Computed values

Formula	Symmetry	Case	Functional	Remark	E_vac − E_CBM [eV]
AlSiO3(10-10) slab	P-31m	slab thickness = 16.4 Å	HISS	-	1.46
HfMg2O4(010) slab	C2/m	slab thickness = 8.2 Å	LDA	-	3.06
SnTl2HgI4(010) slab	C2/m	slab thickness = 11.6 Å	PBEsol	-	3.79
ZnMgTe2(100) slab	Pnma	slab thickness = 11.2 Å	PBEsol	-	4.26
CdK2Cl4(100) slab	C2/m	slab thickness = 5.7 Å	r2SCAN+D3(BJ)	-	1.70
CdSnO3	Pnma	(100) surface, 11.2 Å film	LDA	-	5.84
PtSSe	C2/m	sheet, 3 layers	HSE12	-	4.46
K2LaO6At	Fm-3m	(110) surface, 6.1 Å film	PBEsol	-	4.60
Ba2MgSO6	Fm-3m	(110) surface, 8.2 Å film	HSE06@PBE	-	3.33
In4RbI5(110) slab	I4/m	slab thickness = 7.7 Å	rVV10	-	3.00
GaSe	-	sheet	PBEsol	-	3.66
LuFrS2(11-20) slab	R-3m	slab thickness = 4.0 Å	r2SCAN	-	1.84
Mo3S2Se3Te	Cm	sheet, 1 ML	rVV10	doubtful	3.75
Na2HOBr	P21/m	(010) surface, 3.7 Å film	HSE06	-	1.87
FrPbCO3F	P-6m2	(11-20) surface, 13.5 Å film	r2SCAN+rVV10	-	1.84
Ga2CuAsSe2(010) slab	Cmc21	slab thickness = 10.3 Å	SG4	-	3.96
Zn3MgO4(100) slab	I4/mmm	slab thickness = 6.4 Å	HISS	-	2.56
Au3Rb5O2(100) slab	Pbam	slab thickness = 7.3 Å	AM05	-	1.51
ErRbO2(11-20) slab	R-3m	slab thickness = 5.2 Å	PBEsol	-	2.50
Li2CaI4	C2/m	(110) surface, 4.3 Å film	TASK	-	1.03
Zn3CdMgTe5(11-20) slab	R3m	slab thickness = 8.8 Å	vdW-DF2	-	4.01
InSnI3	R-3	(0001) surface, 7.8 Å film	r2SCAN	-	2.83
SiAs	-	neutral Si vacancy (site 3 of 3) in a sheet, 36-atom cell	WC	-	4.61
SrMg2I6	C2/m	sheet, 2 layers	HSE06+D3	-	2.66
VZn2AcN4(100) slab	I-42m	slab thickness = 13.4 Å	r2SCAN	-	4.20
LuH2Br	R-3m	sheet, 2-layer-thick film	rev-vdW-DF2	-	3.35
SnRaLi2Se4(100) slab	I-42m	slab thickness = 10.7 Å	TASK	-	3.45
SrHOI	P63mc	(11-20) surface, 4.2 Å film	PBEsol	-	2.00
Ba2NF	R-3m	(10-10) surface, 3.4 Å film	PBEsol	-	1.66
ZnNaCsS2	-	(001) film, roughly 8 angstroms thick, using the ordered phase's crystallographic axes	vdW-DF3-opt1	-	2.54
NaBGeO4(100) slab	I-4	slab thickness = 4.8 Å	mBEEF	-	1.41
HgTeSe2	C2/m	sheet, 5-layer-thick film	HSEsol	-	4.40